DFT results

When N at the Cu/α-Al2O3 coincidence phase boundary, (111) plane of Cu against the Al-terminated (0001) plane of α-Al2O3 (solute at its lowest-energy site, one per 0.72 nm², with Al2O3 strained -4.2% and -4.2% to fit a 13:4 surface-cell match at 13.9° rotation) is calculated with r2SCAN meta-GGA (remark: an idealized interface, with no sites tried inside the Al2O3), the closest N-Al separation at the solute atom is 1.82 angstrom, the closest N-Cu separation at the solute atom is 1.87 angstrom, the N solute charge from Bader analysis is -1.48 e and the V_Vor(N solute) is 9.6 Å³.